Computed values

GGA-PBE predicts that SrLa2Ir3Sn3 (Amm2) has a theoretical density of 10.18 g/cm³, an energy relative to the most stable decomposition products of 26 meV/atom, a cohesive energy of 5.31 eV atom⁻¹ and a total density of states (TDOS) at E_F of 0.44 per eV per atom. r²SCAN+rVV10, against HSE06's band edges gives hydrogen in an interstitial position in Cs3Re3S4I4 (Fm-3m) a donor energy level below the bottom of the conduction band of 1.72 eV, an acceptor transition level relative to the valence band maximum of 1.56 eV and a depth of the defect's deepest level from the nearer band edge of 1.56 eV. r²SCAN predicts that Mo5As4 (I4/m) has a theoretical density of 8.49 g/cm³, an energy relative to the most stable decomposition products of -74 meV/atom, a cohesive energy of 4.72 eV atom⁻¹ and a total density of states (TDOS) at E_F of 0.41 per eV per atom. golden rule on k·p from HSE with spin-orbit coupling, exact exchange interpolated by composition predicts that InAs at a strain of +1.7% has a radiative recombination rate constant B of 0.398 10⁻¹⁰ cm³/s. GGA-PBE gives LiBaIr (P63/mmc) a theoretical density of 7.83 g/cm³, an energy relative to the most stable decomposition products of 187 meV/atom, a cohesive energy of 3.59 eV atom⁻¹ and a total density of states (TDOS) at E_F of 0.12 per eV per atom. HSE predicts that NaMgIrH6 (F-43m) has a computed band gap of 4.70 eV. learned potential, on a structure that it relaxed and DFT didn't predicts that the Rh2Pt2Au(105) surface (I4/mmm) has a MLIP adsorption energy E_ads of N at the MLIP-relaxed geometry of -0.19 eV, a MLIP adsorption energy E_ads of O at the MLIP-relaxed geometry of 0.50 eV and a difference in adsorption energies E_ad(N) − E_ad(O) predicted by an ML potential on its own relaxed structures of -0.69 eV. r²SCAN+rVV10 predicts that 6R-tantalum diselenide has a ΔE_f of -0.93 eV atom⁻¹. r²SCAN gives the Li2MgPb(110) surface (Fm-3m) a surface formation energy of 0.56 J/m^2. HSE predicts that KVO2(OH)2 (Fdd2) has a magnetic moment of 0.00 μB per atom. Our DFT code (PBEsol) gives AlN: AlN with 5 N added, in charge state +2, structure 79bd10 an energy relative to the initial configuration of -0.22 eV. r²SCAN gives LaFe2Si2 (I4/mmm) a theoretical density of 5.94 g/cm³, an energy relative to the most stable decomposition products of 26 meV/atom, a cohesive energy of 5.00 eV atom⁻¹ and a total density of states (TDOS) at E_F of 0.53 per eV per atom. r²SCAN gives PbBi2O6 (P-31m) a r2SCAN-calculated ε_inf of 5.83. r²SCAN predicts that ordered NaI0.2Cl0.8 (I4/m) has a hole self-trapping energy of 0.98 eV and a self-trapped hole level depth of 2.62 eV. r²SCAN+rVV10 predicts that LuRhBi (F-43m) has a magnetic moment of 0.00 μB per atom. r²SCAN gives hydrogen in an interstitial position in ScWB4 (Immm) a H binding energy (one added atom) of -1.84 eV, a change in cell volume induced by one extra hydrogen atom of 2.6 Å3 and a change in the cell's net magnetic moment due to a single hydrogen interstitial of 0.00 μ_B. r²SCAN+rVV10 gives Hf2As2S7 (Pm) a ΔE_f of -0.99 eV atom⁻¹. VASP (PBEsol with hybrid band edges) gives GaSe co-doped with 10^18 cm⁻³ Cd and 10^16 cm⁻³ O and grown at 575 °C with an anion share of 1 a log₁₀ of the free-hole density n_h in cm⁻³ of 16.31, an acceptor transition level relative to the VBM of 0.177 eV, a common logarithm of the compensating charge per cubic centimetre of 17.52 and a supersaturation of the dopant of 0.461 eV. r²SCAN+rVV10 predicts that the ThCoSi3(112) surface (I4mm) (spin-unpolarized) has a surface formation energy of 1.66 J/m^2. r²SCAN predicts that NaBe12S12Cl (R3) has a theoretical density of 2.31 g/cm³ and an energy relative to the most stable decomposition products of 107 meV/atom. GGA-PBE gives the (110) surface of Ir2Si (Fm-3m) a surface formation energy of 2.01 J/m^2. HSE gives Mg15Os6As2H36 (Imm2) a computed band gap of 3.22 eV. PET-MAD gives the (11-21) surface of TbPtIn (P-62m) a MLIP molecular adsorption energy of CH4 (MLIP-relaxed structures) of -0.38 eV and a CH4 dissociation final-state energy E_FS (adjacent fragments, ML potential energies and geometries) of -0.04 eV. r²SCAN gives the (100) surface of ThAu4Pb (F-43m) an E_vac − E_F of 4.34 eV. r²SCAN gives Ca5Sb3F (P63/mcm) a computed band gap of 0.36 eV. Our DFT code (r²SCAN) gives Mg/Ge co-doped cubic GaN (10^19.1 cm⁻³ Mg, 10^18.7 cm⁻³ Ge) annealed at 850 °C after growth at 1400 °C, anion share 1 and a hydrogen pressure of 10^0 bar (remark: hydrogen from H2 or its compound with the anion, whichever gives it the lower chemical potential) a 300 K Fermi level of 0.0992 eV and an acceptor transition level relative to the VBM of 0.127 eV. r²SCAN+rVV10 predicts that cesium hexachlorobismuthate(III) (Cs3BiCl6) (P21/c) has a theoretical density of 3.60 g/cm³, an energy relative to the most stable decomposition products of 34 meV/atom and a cohesive energy of 3.22 eV atom⁻¹. Experimentally, Cs3BiCl6 (C2/c) has a density of 3.64 g/cm³ (298 K). r²SCAN predicts that LiRhIrSi2 (P4/nmm) has a theoretical density of 7.64 g/cm³, a cohesive energy of 5.42 eV atom⁻¹ and a total density of states (TDOS) at E_F of 0.405 per eV per atom. VASP (PBEsol) gives aluminum-doped 4H-SiC with a doping concentration of 10^19.1 cm⁻³, grown at 2175 °C, an anion share of 1 and a hydrogen pressure of 10^−1 bar (remark: hydrogen from H2 or its compound with the anion, whichever gives it the lower chemical potential) a log₁₀ of the free-hole density n_h in cm⁻³ of 18.34, a common logarithm of the compensating charge per cubic centimetre of 15.02, a log10 concentration at the solubility limit (at./cm³) of 20.68 and a supersaturation of the dopant of -1.25 eV. r²SCAN gives ZrNb2B6 (P6/mmm) a theoretical density of 6.60 g/cm³, an energy relative to the most stable decomposition products of 7 meV/atom, a cohesive energy of 7.04 eV atom⁻¹ and a total density of states (TDOS) at E_F of 0.25 per eV per atom. Quantum ESPRESSO (B86bPBE-XDM) predicts that the SiH2BrI system has an E_latt of 55.5 kJ mol⁻¹, a molar volume V/n of 68.2 cm³/mol and a theoretical density of 3.48 g/cm³. HSE predicts that AgGeIO6 (P312) has a computed E_g^dir of 2.44 eV.